Compound & Case & Functional & Remark & Result \\
\hline
C2H4 adsorbed on hydroxylated monoclinic HfO2(001) with 7.6 × 10¹⁴ bridging OH per cm² & adsorbed as the whole molecule, 0.95 per square nanometre & rev-vdW-DF2//r2SCAN+rVV10 & not checked against measurements & binding energy to the surface (negative if bound) -0.32 eV \\
SiHCl3 on Ru/Si-terminated CsCl-type RuSi(110) precovered with 12.3 O atoms per square nanometre & simulation cell of 0.97 nm² in the surface plane & r2SCAN+rVV10//rev-vdW-DF2 & the same calculation in rev-vdW-DF2 missed its lab check on clean surfaces; the surface itself rearranges; the layer rearranges into a lower form than its reference; the layer has a lower arrangement that the search missed; the search may have missed a lower arrangement of the layer; may include a further rebuilding of the surface & ΔE_ads (negative for stable adsorption) -0.50 eV \\
MoO2Br2 adsorbed on Mo(321) precovered with 5.4 Si per nm² & 1.11 nm² cell & optB88-vdW//rev-vdW-DF2 & the same calculation in rev-vdW-DF2 missed its lab check on clean surfaces; it may split as it lands & ΔE_ads (negative for stable adsorption) -4.03 eV \\
PH3 adsorbed on Si(111)-(1×1)-F with monolayer F termination of the top Si atoms & adsorbed as the whole molecule, 0.87 per square nanometre & rev-vdW-DF2//r2SCAN+rVV10 & not checked against measurements; an idealized termination & binding energy to the surface (negative if bound) -0.16 eV \\
SiH2(NHtBu)2 adsorbed on bare GaAs(110) & coverage 0.55 per nm², intact & rev-vdW-DF2//r2SCAN+rVV10 & the same calculation in r2SCAN+rVV10 missed its lab check & binding energy to the surface (negative if bound) -0.98 eV \\
chd adsorbed on Rh(111) precovered with 11.9 H per nm² & 1.01 nm² cell, chd: 1,3-cyclohexadiene & RPBE//rev-vdW-DF2 & the same calculation in rev-vdW-DF2 missed its lab check on clean surfaces & ΔE_ads (negative for stable adsorption) -0.18 eV; weakening of adsorption relative to the clean surface (positive if weaker) 0.52 eV \\
SiHCl3 adsorbed on Si-terminated CoSi2(111) precovered with 3.4 acac per nm² & 1.49 nm² cell, acac: acetylacetonate & optB88-vdW//rev-vdW-DF2 & the same calculation in rev-vdW-DF2 missed its lab check on clean surfaces; the layer rearranges into a lower form than its reference; the layer has a lower arrangement that the search missed & ΔE_ads (negative for stable adsorption) -0.47 eV \\
AlHCl2 on the Al-terminated (10-11) surface of Ni2Al3 & - & optB88-vdW//rev-vdW-DF2 & the same calculation in rev-vdW-DF2 missed its lab check & ΔE_ads (negative for stable adsorption) -2.46 eV; E_f [reference phases: Al(s), HCl(g), H2(g)] -4.37 eV \\